r2SCAN predicts that Mn substituting for Al at the Σ7 (321)[-111] symmetric tilt grain boundary in CsCl-type RuAl (most stable site, one solute atom per 1.00 nm²) has a nearest Ru neighbor distance of the Mn solute of 2.50 Å, a nearest Al neighbor distance of the Mn solute of 2.71 Å, a Bader charge of the Mn solute of 0.64 e, a Hirshfeld-projected local moment on the Mn impurity atom of 3.16 μ_B and a Voronoi atomic volume of segregated Mn of 13.5 Å³.